Nb at the Ti position in AlWTaTi (F-43m) (1 out of 8) was studied in BEEF-vdW, where its energy of substitution equals 0.6 eV.
Within HISS, the Zr5CaN6(010) surface (C2/m) (14.6 Å thick film) is found to have a density of states N(E) averaged over approximately EF ± 0.2 eV of 0.254 states/eV per atom.
Within r2SCAN meta-GGA, the CuSr2O2Br(11-20) surface (R-3m) (6.0 Å thick film) is found to have an ionization energy of 3.1 eV.
MgCa3F8 (Pm-3m) was studied in rSCAN, where its harmonic mean of the directional hole effective masses equals 2.035 m_e.